When Hf on Si's site at the 90° Shockley partial in Si in Fd-3m (Burgers vector 1/6⟨112⟩, line along ⟨110⟩, glide plane (111), core structure: glide set, with the single-period reconstruction, one defect per 15.4 Å of line) is calculated with HSE06 on r2SCAN geometries (remark: the same calculation in r2SCAN missed its lab check), the binding energy to the dislocation (positive if they attract, charge 0) is 1.79 eV.
When substitutional Sb on the As site at a perfect screw dislocation in gallium monoarsenide (GaAs) in F-43m (Burgers vector 1/2⟨110⟩, line along ⟨110⟩, core structure: glide set, reconstructed with a double period, one defect per 16.0 Å of line) is calculated with HSE06 on r2SCAN geometries (remark: the same calculation in r2SCAN missed its lab check in Si), the binding energy to the dislocation (positive if they attract, Fermi level 0.17 eV above the valence band) is 0.35 eV and the binding energy to the dislocation (positive if they attract, Fermi level 1.16 eV above the valence band) is 0.40 eV.
When interstitial F at the perfect screw dislocation in carborundum (SiC) in F-43m (Burgers vector 1/2⟨110⟩, line along ⟨110⟩, core structure: glide set, reconstructed with a double period, one defect per 12.3 Å of line) is calculated with HSE06 on r2SCAN geometries (remark: the same calculation in r2SCAN missed its lab check in Si), the binding energy to the dislocation (positive if they attract, Fermi level 0.49 eV above the valence band) is 6.11 eV and the binding energy to the dislocation (positive if they attract, Fermi level 2.23 eV above the valence band) is 3.96 eV.